DFT results

low-density amorphous InGaZnO4 (5.53 g/cm³), O atom (bonded to 1 In, 1 Ga and 2 Zn; 2.80 Å from the defect) at an O vacancy (charge 0; the missing O was bonded to 2 In and 1 Zn; nearest metals In at 1.6 Å, In at 1.9 Å, Zn at 3.4 Å, Zn at 3.4 Å and Zn at 3.5 Å) by r2SCAN (remark: such values missed their lab check; a learned potential made the glass; the sign means little, as η is near 1) => ¹⁷O C_Q -1.95 MHz, asymmetry parameter of the nuclear quadrupole interaction 0.91